DFT results

compound & case & functional & remark & +2/+1 trap level above the valence band edge of amorphous In$_{2}$O$_{3}$ [eV] \\
\hline
Ga_In near the a-HfO$_{2}$/a-In$_{2}$O$_{3}$ interface & d$_{int}$ = 3.1 Å (in a-In$_{2}$O$_{3}$, from interface #1) & HISS & one site in one model; a metastable level in HSE06; the glass itself may hold the carrier; the same calculation in HSE06 missed its lab check & 2.71 \\